Computed values

| crystal | case | method | remark | segregation energy from the film's middle (negative if favorable) [eV per La] |
|---|---|---|---|---|
| freestanding (001)-oriented antipolar Pbca ZrO<sub>2</sub> thin film with a thickness of 6 cation layers | clean film indexed on a 10.1 × 5.3 × 5.1 Å cell, 1 La_Zr with 1 interstitial H per 53 Å² surface supercell, dopants in the outer cation layer | LDA on r²SCAN+rVV10 geometries | the same calculation in r2SCAN+rVV10 missed its lab check; includes a lasting rearrangement of the host; includes a rearrangement of a face with the dopants in the middle | -2.272 |
| freestanding (111) film of cubic-phase CeO<sub>2</sub> (fluorite, space group Fm-3m) with a thickness of 6 cation layers | 1×2 supercell, non-passivated, 2 La_Ce and 1 V_O in each 102 Å² cell, dopants placed in the outermost cation layer | LDA on r²SCAN+rVV10 geometries | the same calculation in r2SCAN+rVV10 missed its lab check | -0.569 |
| vacuum-separated HfO<sub>2</sub> (101) slab containing 6 cation planes and constructed from the tetragonal structure (space group P42/nmc) | indexed on a 3.6 × 3.6 × 5.2 Å cell, with 2 H2O taken up on each face, doped with 2 La for Hf and 1 O vacancy per 45 Å² cell, dopants in the second cation layer at the face with the lower vacuum level before doping | r²SCAN+rVV10 | this method missed its lab check; the doped film is only metastable with the dopants in the middle | -0.089 |
| free-standing slab model of the anatase (I41/amd) TiO<sub>2</sub> (101) surface containing 6 cation layers | 1 La_Ti and 1 H_i in a bare 2×1 cell of 39 Å², dopants in the first cation layer | one-shot HSE06 on r²SCAN+rVV10 orbitals and geometries | the same calculation in r2SCAN+rVV10 missed its lab check | -1.422 |